With r2SCAN+rVV10, we obtain for the etch step (*Si)SiCl3 + Cl2(g) → *SiCl + SiCl4(g) (Cl2 breaking the last Si-Si back bond; once the site has reacted with 2 HCl) on Si(100)-(2×1), with one H on each dimer atom (1.18 nm² cell) (remark: not checked against measurements) an adsorption energy before reaction (negative if bound) of -0.27 eV and a reaction energy (from the separated reactants to the separated products, at the best site found) of -3.40 eV.
Calculations on the reaction O-H* + HfCl4 → O-HfCl3* + HCl (first ligand exchange) on α-quartz SiO2(10-10) with 7.6 vicinal silanols per nm² (1.31 nm² supercell) with rev-vdW-DF2//r2SCAN+rVV10 (remark: not checked against measurements) yield an adsorption energy before reaction (negative if bound) of -0.78 eV, a reaction energy (from the separated reactants to the separated products) of -0.23 eV, a reaction energy (from the separated reactants to the separated products, at the best site found) of -0.26 eV, a reaction energy (from the separated reactants to the adsorbed products, before desorption) of -0.18 eV and a desorption energy of the gaseous product of -0.05 eV.